Computed values

HoIrSi in Pnma, 193Ir Mössbauer spectrum | r2SCAN | isomeric shift of iridium referred to Ir metal: 0.42 mm/s
Nb2Ir2Au in P4/mbm, 193Ir Mössbauer spectrum | r2SCAN | isomeric shift of iridium referred to Ir metal: 1.68 mm/s
Pt3IrY2Ge4 in P-4m2, 193Ir Mössbauer spectrum | r2SCAN | isomeric shift of iridium referred to Ir metal: -0.72 mm/s
PtIrCrV in Pmmm, 193Ir Mössbauer spectrum | r2SCAN | isomeric shift of iridium referred to Ir metal: 0.97 mm/s
IrTiCrO6 in P42nm, 193Ir Mössbauer spectrum | r2SCAN | isomeric shift of iridium referred to Ir metal: -0.41 mm/s
IrY3Ba in P21/m, 193Ir Mössbauer spectrum | r2SCAN | isomeric shift of iridium referred to Ir metal: 2.69 mm/s
IrRh2Mg5 in I4/mmm, 193Ir Mössbauer spectrum | r2SCAN | isomeric shift of iridium referred to Ir metal: -0.21 mm/s
Y2FeRh2Ir2B4 in Fmmm, 193Ir Mössbauer spectrum | r2SCAN | isomeric shift of iridium referred to Ir metal: 0.02 mm/s
IrNiGe in Pnma, 193Ir Mössbauer spectrum | r2SCAN | isomeric shift of iridium referred to Ir metal: -0.59 mm/s
IrLa8As3Te4 in R-3m, 193Ir Mössbauer spectrum | r²SCAN+rVV10 | isomeric shift of iridium referred to Ir metal: 3.48 mm/s
IrSr4Ge in C2/c, 193Ir Mössbauer spectrum | r2SCAN | isomeric shift of iridium referred to Ir metal: 1.73 mm/s
Rh6IrCu in P4/mmm, 193Ir Mössbauer spectrum | r2SCAN | isomeric shift of iridium referred to Ir metal: 0.75 mm/s
IrNiTeO6 in P-31c, 193Ir Mössbauer spectrum | r2SCAN | isomeric shift of iridium referred to Ir metal: -0.90 mm/s
IrMgSi2 in Cmcm, 193Ir Mössbauer spectrum | r2SCAN | isomeric shift of iridium referred to Ir metal: 0.95 mm/s
AgIrLa2 in P21/m, 193Ir Mössbauer spectrum | r2SCAN | isomeric shift of iridium referred to Ir metal: 2.77 mm/s
YIr3B in Pm-3m, 193Ir Mössbauer spectrum | r2SCAN | isomeric shift of iridium referred to Ir metal: -0.43 mm/s